DFT results

formula	space group	theory	shear modulus [GPa]	Young's modulus [GPa]	observed
CuScSe2	C2/m	r2SCAN meta-GGA	34	86	-
Ti6AlSn	P21/m	r2SCAN meta-GGA	51	131	-
double perovskite Ba2InSbO6	-	r2SCAN meta-GGA	90	225	-
beta′-TaRu	-	r2SCAN meta-GGA	80	218	Young's modulus 250 GPa (L1_0)